With r2SCAN+U, we obtain for La12Ni6O25 in C222 an average volume of lanthanum atoms by Bader partitioning of 18.0 Å^3, an average volume of nickel atoms by Bader partitioning of 7.9 Å^3 and an average volume of oxygen atoms by Bader partitioning of 12.4 Å^3.
Calculations on C$_{18}$H$_{20}$N$_{8}$O$_{2}$Pt in P-1, #2 with r2SCAN+rVV10 yield an average volume of platinum atoms by Bader partitioning of 21.8 Å^3, an average volume of carbon atoms by Bader partitioning of 9.3 Å^3, an average volume of oxygen atoms by Bader partitioning of 15.3 Å^3, an average volume of nitrogen atoms by Bader partitioning of 17.6 Å^3 and an average volume of hydrogen atoms by Bader partitioning of 5.0 Å^3.
Calculations on the scandium aluminum germanide Sc$_{2}$AlGe in P2$_{1}$/m, #11 with DFT-r2SCAN yield an average volume of scandium atoms by Bader partitioning of 12.7 Å^3, an average volume of aluminum atoms by Bader partitioning of 23.5 Å^3 and an average volume of germanium atoms by Bader partitioning of 31.1 Å^3.
Calculations on Cr(SO4)2Cl in C2/m with r2SCAN+U+rVV10 yield an average volume of chromium atoms by Bader partitioning of 7.1 Å^3, an average volume of sulfur atoms by Bader partitioning of 3.5 Å^3, an average volume of chlorine atoms by Bader partitioning of 30.7 Å^3 and an average volume of oxygen atoms by Bader partitioning of 14.3 Å^3.
Calculations on ordered Rb$_{0.75}$K$_{0.25}$Br in Cmmm, #65 with r2SCAN+rVV10 yield an average volume of rubidium atoms by Bader partitioning of 29.4 Å^3, an average volume of potassium atoms by Bader partitioning of 22.9 Å^3 and an average volume of bromine atoms by Bader partitioning of 48.9 Å^3.
Calculations on Ce4 N2 S3 in C2/m, #12 with DFT-r2SCAN yield an average volume of cerium atoms by Bader partitioning of 20.9 Å^3, an average volume of nitrogen atoms by Bader partitioning of 17.8 Å^3 and an average volume of sulfur atoms by Bader partitioning of 31.7 Å^3.
Calculations on C1 Ir1 La1 N1 in P4/nmm, #129 with DFT-r2SCAN yield an average volume of lanthanum atoms by Bader partitioning of 19.1 Å^3, an average volume of iridium atoms by Bader partitioning of 15.9 Å^3, an average volume of carbon atoms by Bader partitioning of 6.9 Å^3 and an average volume of nitrogen atoms by Bader partitioning of 13.2 Å^3.
Calculations on the Ba-Ag-Sn compound Ba$_{3}$Ag$_{3}$Sn in C2/m, #12 with DFT-r2SCAN yield an average volume of barium atoms by Bader partitioning of 33.0 Å^3, an average volume of silver atoms by Bader partitioning of 36.4 Å^3 and an average volume of tin atoms by Bader partitioning of 39.9 Å^3.
Calculations on PtIBr3 in Cc with r2SCAN+rVV10 yield an average volume of platinum atoms by Bader partitioning of 16.7 Å^3, an average volume of iodine atoms by Bader partitioning of 40.0 Å^3 and an average volume of bromine atoms by Bader partitioning of 30.6 Å^3.
Calculations on K3 O7 Si2 Sm1 in P6$_{3}$/mcm, #193 with DFT-r2SCAN yield an average volume of potassium atoms by Bader partitioning of 20.0 Å^3, an average volume of samarium atoms by Bader partitioning of 15.6 Å^3, an average volume of silicon atoms by Bader partitioning of 2.8 Å^3 and an average volume of oxygen atoms by Bader partitioning of 17.5 Å^3.
Calculations on Ac2 O6 Se1 in Fm-3m, #225 with DFT-r2SCAN yield an average volume of actinium atoms by Bader partitioning of 20.0 Å^3, an average volume of selenium atoms by Bader partitioning of 6.0 Å^3 and an average volume of oxygen atoms by Bader partitioning of 12.5 Å^3.
Calculations on the Lu-Au-Al compound LuAu$_{3}$Al$_{7}$ in R-3c, #167 with DFT-r2SCAN yield an average volume of lutetium atoms by Bader partitioning of 15.5 Å^3, an average volume of gold atoms by Bader partitioning of 36.3 Å^3 and an average volume of aluminum atoms by Bader partitioning of 9.9 Å^3.
With DFT-r2SCAN, we obtain for the Ca-Au compound Ca$_{3}$Au$_{2}$ in P4/mbm, #127 an average volume of calcium atoms by Bader partitioning of 17.1 Å^3 and an average volume of gold atoms by Bader partitioning of 40.9 Å^3.
Calculations on the niobium telluride NbTe$_{4}$ in P4/ncc, #130 with r2SCAN+rVV10 yield an average volume of niobium atoms by Bader partitioning of 14.9 Å^3 and an average volume of tellurium atoms by Bader partitioning of 33.3 Å^3.
Calculations on the cesium silver tin bromide CsAgSnBr$_{6}$ in P312, #149 with r2SCAN+rVV10 yield an average volume of cesium atoms by Bader partitioning of 39.5 Å^3, an average volume of silver atoms by Bader partitioning of 20.0 Å^3, an average volume of tin atoms by Bader partitioning of 14.7 Å^3 and an average volume of bromine atoms by Bader partitioning of 38.6 Å^3.
Calculations on the Ce-Rh-Bi compound Ce$_{2}$Rh$_{3}$Bi$_{5}$ in Cmc2$_{1}$, #36 with DFT-r2SCAN yield an average volume of cerium atoms by Bader partitioning of 22.1 Å^3, an average volume of rhodium atoms by Bader partitioning of 21.8 Å^3 and an average volume of bismuth atoms by Bader partitioning of 26.9 Å^3.